First-principles data

Within r2SCAN+rVV10, ordered NaMg0.5Zn0.5Sb in Ibam is found to have an energy offset between the first and second valence bands of 0.00 eV. Within r²SCAN, cubic sodium antimonate in Fd-3m is found to have an energy offset between the first and second valence bands of 0.00 eV. RbKNaBP2 in C2/m was studied in r2SCAN+rVV10, where its energy offset between the first and second valence bands equals 0.06 eV. Within r2SCAN+rVV10, Ca6Se5S in C2/m is found to have an energy offset between the first and second valence bands of 0.00 eV.